Task: estimate the r2SCAN+rVV10 result for the reaction Ge2H6(g) + H* → GeH3* + GeH4(g) (exchange with a surface group; the molecule's Ge atom gives one of its own H atoms to the leaving group, and takes the surface's) at a surface Si atom on H-covered Si(001)-2×1, with one Ge atom just under the site (2.36 nm² cell).
Answer: new Ge-Si bond length in the product 2.37 Å and new Ge-H bond length in the product 1.53 Å

Task: estimate the r2SCAN+rVV10 result for a surface O atom (bonded to H and 2 Hf; donating an H bond to S; 0.1 Å above the adsorbate-free surface's top heavy atom) beside reacted EtSH (split into C2H5S (on Hf) and H (on O)) on clean (-111)-oriented monoclinic HfO2 surface (coverage 0.76 per nm²) (remark: other products may be lower).
Answer: interatomic distance between bonded O and H atoms 0.97 Å, minimum O–Hf bond length 2.14 Å, d_max(O–Hf) 2.17 Å and H···acceptor distance of the hydrogen bond donated to S 2.54 Å

Task: estimate the TASK result for interstitial O near the interface of amorphous SiO2 on amorphous InGaZnO4 (1.6 Å into the amorphous SiO2 from interface 2, bonded to 2 O at charge +2, bonded to 2 Si at charge -2) (remark: one site in one model; the defect moves or rebonds away from this site; not converged with the cell's size; its depth differs with its charge; the same calculation in HSE06 missed its lab check).
Answer: defect effective U parameter centered on charge state 0 2.37 eV

Task: estimate the r²SCAN result for TiN (titanium nitride) [#225] (in biaxial tension in (100), equal strains in the plane, free along its normal) (remark: past the first instability in r2SCAN).
Answer: out-of-plane strain at 6% biaxial strain -2.4 %, out-of-plane strain at 8% biaxial strain -3.1 %, out-of-plane strain at 10% biaxial strain -3.7 %, out-of-plane strain at 12% biaxial strain -4.3 %, out-of-plane strain at 14% biaxial strain -4.8 % and out-of-plane strain at 16% biaxial strain -5.3 %

Q: What does RPBE//rev-vdW-DF2 give for Ni(iPr-dad)2 adsorbed on Al/Ni-terminated NiAl(110) precovered with 12.2 Al per nm² (1.64 nm² cell, iPr-dad: 1,4-diisopropyl-1,4-diazabutadiene) (remark: the same calculation in rev-vdW-DF2 missed its lab check on clean surfaces)?
A: The binding energy to the surface (negative if bound) is 0.41 eV.

Task: estimate the HSE06 result for As on Si's site in alpha-quartz SiO2 [P3221] (charge 0, spin 1/2, about C2 symmetry, nucleus: Si with 4 O at 1.61 to 1.62 Å, 3.09 Å from the atom with the most spin, mean of 2 alike) (remark: this charge is never the stable one; the isotropic part lacks core polarization).
Answer: ²⁹Si principal hyperfine coupling constant (smallest in magnitude) 1.26 MHz, ²⁹Si hyperfine parameter A2 (principal values ordered by magnitude) 5.60 MHz and largest-magnitude principal value of the ²⁹Si hyperfine tensor 6.09 MHz

Task: estimate the DD-RSH-CAM result for the Si_Pb defect in tetragonal PTO.
Answer: nearest-neighbour distance dNN of Si (neighbour: O), charge +2 1.67 Å, distance of the Si atom from the lattice site, charge +2 1.52 Å, nearest-neighbour distance dNN of Si (neighbour: O), charge +1 1.76 Å, distance of the Si atom from the lattice site, charge +1 1.01 Å, nearest-neighbour distance dNN of Si (neighbour: O), charge 0 1.92 Å and distance of the Si atom from the lattice site, charge 0 0.68 Å

Task: estimate the RPBE result for P at the Σ19 (116)[1-10] symmetric tilt grain boundary in bcc Mo (one solute atom per 0.61 nm²) (remark: only its sign in r2SCAN was checked against measurements).
Answer: Rice-Wang change in cleavage work per impurity atom (negative when embrittling), impurity left in place on cleavage -0.53 eV

Task: estimate the HSE06 result for Au on Sn's site in rutile SnO2 [P42/mnm] (with the pure elements as reservoirs) (remark: a lower state may be missing; not checked against measurements).
Answer: E_form (EF at midgap) 6.53 eV, favored charge state for the Fermi level at the gap center 1 e, formation energy at the VBM for charge state +1 5.09 eV, formation energy at the VBM for charge state 0 6.97 eV and formation energy at the VBM for charge state -1 9.54 eV

Task: estimate the harmonic transition-state theory on optB88-vdW//rev-vdW-DF2 result for the elementary step RuCl2(CO)3* + AlCl3* → RuCl(CO)3* + AlCl4* on Al-terminated RuAl(100) (remark: the same calculation in rev-vdW-DF2 missed its lab check on barriers; only an estimate, as no saddle converged).
Answer: log10 of the forward rate coefficient in s⁻¹ per surface site at 200 °C, for unit coverages of the reactants 9.9, log10 of the forward rate coefficient in s⁻¹ per surface site at 300 °C, for unit coverages of the reactants 10.3, log10 of the forward rate coefficient in s⁻¹ per surface site at 400 °C, for unit coverages of the reactants 10.6 and log10(k_rev/s⁻¹) at 300 °C, per site at unit coverages 5.7

Task: estimate the HSE06 on r2SCAN geometries result for a Ga atom (bonded to 4 O; 2.87 Å from the defect) at interstitial H (charge +1; as a hydroxyl; nearest metals Ga at 2.4 Å, In at 2.4 Å, Zn at 2.5 Å, Ga at 2.6 Å and Ga at 2.9 Å) in a-InGaZnO (In:Ga:Zn = 2:3:1) (remark: such values missed their lab check; a learned potential made the glass).
Answer: ⁷¹Ga QCC (C_Q) -21.9 MHz

Q: What does ωB97M-V/C-PCM//B3LYP-D4 give for the aqueous cleavage of the Si-O bond of SiF2-O in the ring SiF2O(SiH2O)4 (a cluster model of SiO2) by H3PO4 (3 further explicit waters, etchant at 1 mol/L, associative path) (remark: this method missed its lab check; the change with temperature is unreliable)?
A: The log10 of the Eyring rate constant per bond (s⁻¹) at 80 °C and 1 M etchant is 2.8 and the log10 of the Eyring rate constant per bond (s⁻¹) at 160 °C and 1 M etchant is 2.6.

Q: What does r2SCAN with semicore states give for a Zn atom (bonded to 4 O at 1.94 to 2.05 Å) in amorphous In-Ga-Zn oxide (In:Ga:Zn = 1:3:2) (defect-free, quenched sample 3) (remark: such values missed their lab check; a learned potential made the glass)?
A: The nuclear quadrupole coupling constant C_Q of ⁶⁷Zn is 14.5 MHz.

Q: What does HSE06 on r2SCAN geometries give for a Ga atom (bonded to 5 O; 3.66 Å from the defect) at interstitial H (charge -1; as H on metal; nearest metals Ga at 1.6 Å, Ga at 1.9 Å, Ga at 2.8 Å, Ga at 2.9 Å and Ga at 2.9 Å) in amorphous Ga2O3 (remark: such values missed their lab check; a learned potential made the glass; usually not the lowest form at this charge)?
A: The ⁷¹Ga QCC (C_Q) is -13.4 MHz.

Task: estimate the GGA-PBEsol result for Y-substituted Ga0.75Sc0.25N in the rocksalt structure (Y cation-site fraction 16.7%) (stress-free, one quasi-random Ga28Sc12Y8N48 cell) (remark: not checked against measurements).
Answer: unit-cell parameter a 4.432 Å

Task: estimate the HSE06 on r2SCAN geometries result for an O atom (bonded to 2 In and 2 Zn at 1.99 to 2.13 Å) in amorphous InGaZnO4 of low density (5.53 g/cm³) (defect-free, quenched sample 1) (remark: such values missed their lab check; a learned potential made the glass).
Answer: electric quadrupole coupling constant C_Q of the O-17 nucleus 2.52 MHz

Q: What does harmonic transition-state theory on r2SCAN+rVV10//rev-vdW-DF2 give for the reaction CH2NC* → CH2* + CN* on Mo/N-terminated β-Mo2N(001) (remark: the same calculation in rev-vdW-DF2 missed its lab check on barriers)?
A: The log10(k_rev/s⁻¹) at 300 °C, per site at unit coverages is -2.0.

Q: What does TASK on r2SCAN+rVV10 geometries give for a ferroelectric o-phase (Pca21) Hf0.5Zr0.5O2 (111) layer between two grounded Ru (0001) contacts (6 cation planes thick, ordered alloy, hcp Ru strained to fit the film, abrupt single-domain model, polarization counted from cubic fluorite, with 1 O removed for each outermost cation at its top interface, polarized away from the top interface) (remark: the same calculation in HSE06 missed its lab check)?
A: The EC − EF at the interface that the polarisation points away from is 1.85 eV, the electron barrier Φe at the interface with positive bound polarization charge is 2.34 eV, the EF − EV at the interface that the polarisation points away from is 3.46 eV and the hole Schottky barrier height with polarization pointing toward the interface is 2.98 eV.

Q: What does transition-state theory on ωB97M-V//PBE0-D3(BJ) give for the gas-phase reaction AlMe3 + H2S → AlMe2(SH) + CH4 (remark: not checked against measurements; the barrier from the reactants' complex may be much higher)?
A: The log10(k_obs/s⁻¹) under pseudo-first-order conditions, 100 Pa co-reactant, 200 °C is -0.3, the log10(k_obs/s⁻¹) under pseudo-first-order conditions, 100 Pa co-reactant, 300 °C is 0.3 and the log10(k_obs/s⁻¹) under pseudo-first-order conditions, 100 Pa co-reactant, 400 °C is 0.7.

Task: estimate the r²SCAN result for interstitial C diffusion in TiSi (titanium monosilicide) [#62] (at the highest saddle for diffusion in three dimensions, C next to 2 Ti and 3 Si) (remark: rough, from a coarse k-mesh).
Answer: trace of the relaxation volume tensor 9.3 Å3

Q: What does LAK on r2SCAN geometries give for an H atom (of a hydroxyl; nearest O at 1.015 and 1.50 Å; its O has Zn at 1.94 Å (which has 4 O), In at 2.06 Å (3 O)) at interstitial H (charge -1; as a hydroxyl; nearest metals Zn at 2.2 Å, Zn at 2.3 Å, In at 2.5 Å, Zn at 2.7 Å and Zn at 2.9 Å) in a-InGaZnO (In:Ga:Zn = 1:1:4) (remark: such values missed their lab check, which had only other elements; a learned potential made the glass; metals trap two of the electrons, and in HSE06 such forms are almost never as stable as charge +1; includes a lasting rearrangement of the glass)?
A: The C_Q(²H) is 0.151 MHz and the asymmetry parameter η of the electric field gradient tensor is 0.17.

Task: estimate the one-shot HSE06 on r2SCAN+rVV10 orbitals and geometries result for a free-standing (110) film of 2 cation layers cut from tetragonal (P42/nmc) ZrO2 (indexed on a 3.6 × 3.6 × 5.2 Å cell, with 2 H2O taken up on each face per 26 Å² cell) (remark: the same calculation in r2SCAN+rVV10 missed its lab check; the bare film was held to its symmetry).
Answer: binding energy per adsorbed H2O relative to the pristine film (negative for favorable binding) -2.247 eV

Q: What does r²SCAN give for CaPt2Ge2 [#129] (r2SCAN structure)?
A: The ballistic-limit conductance per cross-sectional area, current crossing the (001) plane is 0.177 ×10¹⁵ S/m², the ballistic-limit conductance per cross-sectional area, current crossing the (100) plane is 0.683 ×10¹⁵ S/m², the ballistic-limit conductance per cross-sectional area, current crossing the (110) plane is 0.683 ×10¹⁵ S/m², the ballistic-limit conductance per cross-sectional area, current crossing the (101) plane is 0.635 ×10¹⁵ S/m² and the ballistic-limit conductance per cross-sectional area, current crossing the (111) plane is 0.656 ×10¹⁵ S/m².

Q: What does r2SCAN+rVV10 give for one CH4 molecule in hydrogenated amorphous silicon nitride (SiN:H) with 20% H (modelled as Si44N62H26) (at one cell's bottleneck, in a ring of 6 Si and 6 N atoms, centred 1.77 Å from the nearest atom of the undisturbed glass, closest contact H to H 1.62 Å, at the transition state) (remark: the glass is a bond-switching model)?
A: The 7th highest harmonic frequency of the guest (host atoms fixed) is 1410 1/cm, the 8th highest harmonic frequency of the guest (host atoms fixed) is 1290 1/cm, the 9th highest harmonic frequency of the guest (host atoms fixed) is 1260 1/cm, the 10th highest harmonic frequency of the guest (host atoms fixed) is 750 1/cm, the 11th highest harmonic frequency of the guest (host atoms fixed) is 700 1/cm and the 12th highest harmonic frequency of the guest (host atoms fixed) is 510 1/cm.